| formula | symmetry | theory | result |
|---|---|---|---|
| Pd<sub>2</sub>CuZn<sub>3</sub> | P4/mmm, #123 | DFT-r2SCAN | plasma frequency 7.2 eV; Fermi-surface rms of the electron group velocity 1.04 ×10⁶ m/s; electron–phonon coupling-weighted log-average phonon energy ħω_log 12 meV; Allen–Dynes root-mean-square phonon frequency ω<sub>2</sub> 15 meV; λ⟨(ħω)²⟩ 60 meV²; energy below which phonons contribute 50% of the EPC constant λ 13 meV |
| ZrPtAl | P-62c, #190 | PBEsol with spin–orbit coupling | plasma frequency 1.8 eV; Fermi-surface rms of the electron group velocity 0.22 ×10⁶ m/s; DOS at E<sub>F</sub> summed over both spin channels 0.43 per eV per atom; electron–phonon coupling constant λ 0.42; transport electron-phonon coupling constant 0.41; energy below which phonons contribute 50% of the transport coupling constant λ<sub>tr</sub> 13 meV |
| MoAlB MAB phase | Cmcm, #63 | DFT-r2SCAN | ω<sub>p</sub> (E ∥ a) 4.2 eV; ω<sub>p</sub> (E ∥ b) 1.8 eV; plasma frequency ω<sub>p</sub> along c 3.0 eV |
| Sc<sub>3</sub>Cu<sub>4</sub>Si<sub>4</sub> | Immm, #71 | DFT-r2SCAN | ω<sub>p</sub> (E ∥ a) 3.8 eV; ω<sub>p</sub> (E ∥ b) 3.2 eV; plasma frequency ω<sub>p</sub> along c 2.4 eV |
| Ca<sub>2</sub>Ni<sub>2</sub>Zn<sub>3</sub> | C2/m, #12 | DFT-r2SCAN | plasma frequency 4.6 eV; Fermi-surface rms of the electron group velocity 0.52 ×10⁶ m/s; DOS at E<sub>F</sub> summed over both spin channels 0.52 per eV per atom; electron–phonon coupling constant λ 0.33; transport electron-phonon coupling constant 0.33; energy below which phonons contribute 50% of the transport coupling constant λ<sub>tr</sub> 14 meV |
| Hf<sub>2</sub>Nb<sub>2</sub>Zn | I4/mmm, #139 | PBEsol with spin–orbit coupling | ω<sub>p</sub> (E ∥ a) 5.8 eV; plasma frequency ω<sub>p</sub> along c 3.2 eV |
| Mg<sub>3</sub>PdAg<sub>2</sub> | P4/mmm, #123 | DFT-r2SCAN | plasma frequency 7.9 eV; Fermi-surface rms of the electron group velocity 1.17 ×10⁶ m/s; DOS at E<sub>F</sub> summed over both spin channels 0.30 per eV per atom; electron–phonon coupling constant λ 0.23; transport electron-phonon coupling constant 0.24; energy below which phonons contribute 50% of the transport coupling constant λ<sub>tr</sub> 10 meV |
| SmPd2Al3 | No. 191 | DFT-r2SCAN | ω<sub>p</sub> (E ∥ a) 5.5 eV; plasma frequency ω<sub>p</sub> along c 5.4 eV |
| mitrofanovite Pt3Te4 | R-3m | PBEsol with spin–orbit coupling | ω<sub>p</sub> (E ∥ a) 4.9 eV; plasma frequency ω<sub>p</sub> along c 3.0 eV |
| L12 TaIr<sub>3</sub> | - | PBEsol with spin–orbit coupling | plasma frequency 5.1 eV; Fermi-surface rms of the electron group velocity 0.65 ×10⁶ m/s; DOS at E<sub>F</sub> summed over both spin channels 0.34 per eV per atom; electron–phonon coupling constant λ 0.21; transport electron-phonon coupling constant 0.22; energy below which phonons contribute 50% of the transport coupling constant λ<sub>tr</sub> 20 meV |
| Ni2ZnAl | P4/mmm | DFT-r2SCAN | plasma frequency 6.3 eV; Fermi-surface rms of the electron group velocity 0.61 ×10⁶ m/s; DOS at E<sub>F</sub> summed over both spin channels 0.49 per eV per atom; electron–phonon coupling constant λ 0.27; transport electron-phonon coupling constant 0.31; energy below which phonons contribute 50% of the transport coupling constant λ<sub>tr</sub> 16 meV |
| EuBe<sub>13</sub> | Fm-3c, #226 | DFT-PBEsol | ħω_p (majority spin) 1.9 eV; majority-spin density of states at the Fermi level 0.15 per eV per atom; majority-spin electron–phonon coupling constant λ 0.15; transport e-ph coupling strength of majority-spin electrons 0.17; ħω_p (minority spin) 2.2 eV; minority-spin DOS at E<sub>F</sub> 0.061 per eV per atom |
| Ho<sub>2</sub>CdGe<sub>2</sub> | P4/mbm, #127 | DFT-r2SCAN | plasma frequency 3.0 eV; Fermi-surface rms of the electron group velocity 0.53 ×10⁶ m/s; electron–phonon coupling-weighted log-average phonon energy ħω_log 12 meV; Allen–Dynes root-mean-square phonon frequency ω<sub>2</sub> 15 meV; λ⟨(ħω)²⟩ 65 meV²; energy below which phonons contribute 50% of the EPC constant λ 13 meV |
| ScZnGe | P6<sub>3</sub>/mmc, #194 | DFT-r2SCAN | plasma frequency 2.5 eV; Fermi-surface rms of the electron group velocity 0.50 ×10⁶ m/s; DOS at E<sub>F</sub> summed over both spin channels 0.17 per eV per atom; electron–phonon coupling constant λ 0.17; transport electron-phonon coupling constant 0.17; energy below which phonons contribute 50% of the transport coupling constant λ<sub>tr</sub> 19 meV |
| La<sub>2</sub>MgGa<sub>7</sub> | P-4m2, #115 | DFT-r2SCAN | plasma frequency 4.3 eV; Fermi-surface rms of the electron group velocity 0.52 ×10⁶ m/s; electron–phonon coupling-weighted log-average phonon energy ħω_log 11 meV; Allen–Dynes root-mean-square phonon frequency ω<sub>2</sub> 14 meV; λ⟨(ħω)²⟩ 150 meV²; energy below which phonons contribute 50% of the EPC constant λ 11 meV |
| SrPt4Ge12 | Im-3 | DFT-r2SCAN | plasma frequency 3.5 eV; Fermi-surface rms of the electron group velocity 0.42 ×10⁶ m/s; electron–phonon coupling-weighted log-average phonon energy ħω_log 11 meV; Allen–Dynes root-mean-square phonon frequency ω<sub>2</sub> 16 meV; λ⟨(ħω)²⟩ 250 meV²; energy below which phonons contribute 50% of the EPC constant λ 13 meV |